First-principles data

Task: estimate the HSE result for monoclinic AlBiO3 in Cm.
Answer: computed band gap 3.33 eV

Q: What does HSEsol+SOC give for orthorhombic CrMoW in Fmm2?
A: The computed band gap is 0.00 eV.